Calculated properties

Calculations on the (010) SnGaAg2Sr surface in No. 44 (d_slab = 6.7 Å) with r²SCAN+SOC yield a specific surface energy of 0.78 J/m2.
With PET-OMat-S (machine-learned potential), we obtain for the (100) SnInAu2Ba surface in No. 119 (d_slab = 6.9 Å) a specific surface energy of 0.54 J/m2.
With r²SCAN+D3(BJ), we obtain for the (010) CuYSrS3 surface in No. 11 (d_slab = 7.7 Å) (remark: doubtful: it includes the strain energy of another functional's geometry) a specific surface energy of 1.03 J/m2.
With HSEsol, we obtain for the (11-20) AlInPt2Mg4 surface in No. 187 (d_slab = 6.7 Å) (remark: doubtful: it includes the strain energy of another functional's geometry) a specific surface energy of 1.21 J/m2.
Calculations on the (101) Bi2Mg2Ba surface in No. 139 (d_slab = 17.6 Å) with HSE06 yield a specific surface energy of 0.48 J/m2.
With GGA-PBEsol, we obtain for the (001) surface of BaNCOI in Pnma (5.9 Å film) a specific surface energy of 0.24 J/m2.
Calculations on the (001) TaGaO4 surface in No. 12 (d_slab = 12.8 Å) with HSE06 yield a specific surface energy of 0.43 J/m2.
With WC, we obtain for the (010) In2PSb surface in No. 11 (d_slab = 11.0 Å) (remark: doubtful: it includes the strain energy of another functional's geometry) a specific surface energy of 0.49 J/m2.
With r²SCAN+D3(BJ), we obtain for the (101) YMg5 surface in No. 123 (d_slab = 6.7 Å) a specific surface energy of 1.06 J/m2.
With WC, we obtain for the (10-10) surface of TiNbGe in P-62m (5.9 Å film) (remark: doubtful: it includes the strain energy of another functional's geometry) a specific surface energy of 2.51 J/m2.
Calculations on the (110) ZnCo2Y3 surface in No. 123 (d_slab = 4.7 Å) with GGA-PBEsol yield a specific surface energy of 1.14 J/m2.
With r²SCAN+SOC, we obtain for the (010) SnS surface in No. 19 (d_slab = 14.8 Å) (remark: doubtful: it includes the strain energy of another functional's geometry) a specific surface energy of 0.33 J/m2.
Calculations on the (11-20) Pb4GeTe5 surface in No. 166 (d_slab = 6.7 Å) with r²SCAN yield a specific surface energy of 0.47 J/m2.
Calculations on the (110) surface of Au2Al in Fm-3m (17.0 Å film) with HSE06 (remark: doubtful: it includes the strain energy of another functional's geometry) yield a specific surface energy of 0.85 J/m2.
Calculations on the (100) surface of ZrIrSi in Pnma (13.0 Å film) with SCAN+rVV10 (remark: doubtful: it includes the strain energy of another functional's geometry) yield a specific surface energy of 2.88 J/m2.
Calculations on the (100) RuLaGe3 surface in No. 107 (d_slab = 6.6 Å) with MACE-MPA-0 (machine-learned potential) yield a specific surface energy of 1.03 J/m2.
Calculations on the (110) Al5Cu2Ni2Ru surface in No. 123 (d_slab = 4.2 Å) with PET-OMat-S (machine-learned potential) yield a specific surface energy of 1.51 J/m2.
Calculations on the (0001) Cu9NiPt2 surface in No. 164 (d_slab = 12.5 Å) with SevenNet-0 (machine-learned potential) yield a specific surface energy of 1.30 J/m2.
With MACE-MPA-0 (machine-learned potential), we obtain for the (11-20) surface of Fe2Co2Ni in R3m (6.2 Å film) a specific surface energy of 2.34 J/m2.
Calculations on the (110) LiSb3O4Cl2 surface in No. 38 (d_slab = 7.5 Å) with SevenNet-0 (machine-learned potential) yield a specific surface energy of 0.23 J/m2.
Calculations on the (100) ZnHg2O3 surface in No. 36 (d_slab = 5.3 Å) with r²SCAN yield a specific surface energy of 0.56 J/m2.
With r²SCAN, we obtain for the (010) InRuO4 surface in No. 13 (d_slab = 11.4 Å) (remark: not the ground state) a specific surface energy of 1.03 J/m2.
With PET-OMat-S (machine-learned potential), we obtain for the (010) Sn2In3Ni5 surface in No. 63 (d_slab = 12.7 Å) a specific surface energy of 1.09 J/m2.
With r²SCAN, we obtain for the (11-20) VTaNa2Se4 surface in No. 187 (d_slab = 8.6 Å) a specific surface energy of 0.65 J/m2.
Calculations on the (101) VTi4Ge3 surface in No. 140 (d_slab = 6.6 Å) with GGA-PBEsol yield a specific surface energy of 2.12 J/m2.
Calculations on the (110) Cr3CN surface in No. 63 (d_slab = 5.3 Å) with GGA-PBEsol yield a specific surface energy of 2.90 J/m2.
Calculations on the (10-10) Al2InC surface in No. 194 (d_slab = 8.1 Å) with HSE06 (remark: doubtful: it includes the strain energy of another functional's geometry) yield a specific surface energy of 1.02 J/m2.
With r²SCAN, we obtain for the (11-20) MoN2 surface in No. 187 (d_slab = 11.5 Å) a specific surface energy of 3.27 J/m2.
Calculations on the (10-10) Sn2Al3RuSc3 surface in No. 189 (d_slab = 6.0 Å) with SevenNet-l3i5 (machine-learned potential) yield a specific surface energy of 1.00 J/m2.
With optB88-vdW, we obtain for the (10-10) surface of Mg3Y3Ir2Au in P-62m (19.1 Å film) (remark: doubtful: it includes the strain energy of another functional's geometry) a specific surface energy of 1.29 J/m2.
With MS-PBEl, we obtain for the (100) Sc3SiSe2 surface in No. 71 (d_slab = 7.6 Å) (remark: doubtful: it includes the strain energy of another functional's geometry) a specific surface energy of 1.12 J/m2.
Calculations on the (100) B19 AuTi surface in No. 51 (d_slab = 13.8 Å) with r²SCAN yield a specific surface energy of 1.65 J/m2.